Calculated properties

compound, symmetry, system, functional, volume [Å³/atom]
Au1 Cu1 Sn2, "P-3m1, no. 164", +3% uniaxial strain along [0001], optB88-vdW, 21.9
ordered Hf0.4Ti0.6N, "C2/m, no. 12", +1.5% uniaxial strain along [001], PET-OMat-S (machine-learned potential), 10.6
Al1 C1 Ga1 O1, "P3m1, no. 156", at 10 GPa, PET-OMat-S (machine-learned potential), 11.5
ordered ZnS0.5Se0.5, "R3m, no. 160", -, PET-MAD-S 1.6 (machine-learned potential), 21.1
Mo3 S8 Ta1, "Pmm2, no. 25", -1.6% uniaxial strain along [001], PBE+D3(BJ), 17.4
ordered PbSe0.5Te0.5, "R-3m, no. 166", at 2 GPa, GFN1-xTB (tight binding), 27.4
ordered Mg0.2Zn0.8O, "R3m, no. 160", -, AM05, 11.9
Nb3 S7 Se1 W1, "P3m1, no. 156", at 6 GPa, rev-vdW-DF2, 17.7